Computed values

With PBE, we obtain for LiCaMg2 (space group P4/mmm) (+3.6% (001) biaxial strain) a relative change in the (001) interplanar spacing of -2.830 %. With PBE, we obtain for In2GaAlSb4 (space group P-42m) (remark: doubtful: the k-mesh, or the interpolation on it, may be too coarse) a polycrystalline longitudinal sound velocity of 3.626 km s⁻¹, an aggregate shear-wave velocity V_S of 1.933 km s⁻¹ and a Debye temperature Θ_D from the average sound velocity of 199.9 K.